## CH3|Ge4|Cl with 10×10¹² electrons per cm²
Our DFT code (LDA, charged gate) results
Stark shift of the gap: -60 meV
gate voltage: 1.96 V

## H|Ge1Si1|Cl at −2.5% strain with 20×10¹² holes per cm²
r2SCAN results
Stark shift of the gap: 43 meV
capacitance-equivalent thickness: 1.68 nm

## CN-terminated Ge4 slab with an H-passivated back side and a 2D electron density of 15×10¹² cm⁻²
Quantum ESPRESSO (PBE, charged gate) results
Stark shift of the gap: -9 meV

## Br/Si3Ge1/H slab (ε = −2.6%, n_s = 1.2×10¹³ electrons/cm²)
Our DFT code (LDA, charged gate) results
Stark shift of the gap: -115 meV
capacitance-equivalent thickness: 1.43 nm

## 1.5% tensile-strained Cl/Si5/H slab with a sheet hole concentration of 24×10¹² cm⁻²
Our DFT code (LDA, charged gate) results
Stark shift of the gap: -2 meV
gate voltage: -3.04 V
capacitance-equivalent thickness: 1.50 nm

## Br|Ge1Si2|Cl with 10×10¹² electrons per cm²
VASP (PBE, rigid bands) results
Stark shift of the gap: 94 meV
gate voltage: 0.379 V
capacitance-equivalent thickness: 1.47 nm

## Si2Ge1 slab terminated by H on the first face and NC on the opposite face, with +1% strain and 24.5×10¹² holes/cm²
Quantum ESPRESSO (PBE, charged gate) results
Stark shift of the gap: -98 meV

## H|Si5|H at +1.5% strain with 12×10¹² holes per cm²
VASP (PBE, rigid bands) results
Stark shift of the gap: -53 meV
gate voltage: -1.23 V
capacitance-equivalent thickness: 1.86 nm

## CCH|Si1Ge2Si1|NC at −2% strain with 19×10¹² electrons per cm²
Our DFT code (LDA, charged gate) results
Stark shift of the gap: -45 meV
gate voltage: 3.87 V
capacitance-equivalent thickness: 1.88 nm

## electron-doped Br/Si1Ge1Si2/CH₃ (n = 1.9×10¹³ cm⁻², strain ε = +1%)
Our DFT code (LDA, rigid bands) results
Stark shift of the gap: 85 meV
capacitance-equivalent thickness: 1.50 nm

## hole-doped H/Ge1Si2/CH₃ (strain ε = +1.5%, p = 1.7×10¹³ cm⁻²)
Quantum ESPRESSO (PBE, charged gate) results
Stark shift of the gap: 82 meV
capacitance-equivalent thickness: 1.67 nm

## CH3|Ge1Si2Ge1|CH3 at −2% strain with 5×10¹² holes per cm²
VASP (PBE, rigid bands) results
Stark shift of the gap: -60 meV
gate voltage: 0.793 V
capacitance-equivalent thickness: 1.83 nm

## Cl|Si2Ge2|CN with 6×10¹² electrons per cm²
Our DFT code (LDA, rigid bands) results
Stark shift of the gap: -124 meV

## Cl|Si1Ge4Si1|H at +2% strain with 10.5×10¹² holes per cm²
VASP (PBE, rigid bands) results
Stark shift of the gap: -62 meV
gate voltage: -1.57 V
capacitance-equivalent thickness: 1.74 nm

## 1% compressively strained H–Si4–H film with a sheet electron concentration of 1.5 × 10¹³ cm⁻²
r2SCAN results
Stark shift of the gap: -32 meV
gate voltage: 2.10 V
capacitance-equivalent thickness: 1.73 nm

## H|Si2|Br at −1.5% strain with 5×10¹² electrons per cm²
Our DFT code (LDA, rigid bands) results
Stark shift of the gap: -36 meV

## H|Si2|Br at −0.1% strain with 20×10¹² holes per cm²
VASP (PBE, rigid bands) results
Stark shift of the gap: -41 meV
gate voltage: -1.60 V
capacitance-equivalent thickness: 1.68 nm

## H|Ge1Si1|NC at −1.5% strain with 6×10¹² holes per cm²
Our DFT code (LDA, rigid bands) results
Stark shift of the gap: 12 meV

## F|Ge2|F at +1.5% strain with 15×10¹² electrons per cm²
Quantum ESPRESSO (PBE, charged gate) results
Stark shift of the gap: -10 meV

## F–Ge1Si1Ge2–H film strained by +1.2% with an areal electron density of 1.5×10¹³ cm⁻²
Our DFT code (LDA, rigid bands) results
Stark shift of the gap: -29 meV

## CN|Si3Ge1|Br at +1% strain with 12×10¹² holes per cm²
VASP (PBE, rigid bands) results
Stark shift of the gap: -140 meV
capacitance-equivalent thickness: 1.85 nm

## Br|Ge1Si1|CH3 at −1.5% strain with 24×10¹² electrons per cm²
Our DFT code (LDA, rigid bands) results
Stark shift of the gap: 64 meV
gate voltage: 1.31 V
capacitance-equivalent thickness: 1.39 nm

## Cl–Si5–H film strained by −1.5% at a sheet hole density of 8 × 10¹² cm⁻²
VASP (PBE, rigid bands) results
Stark shift of the gap: 0 meV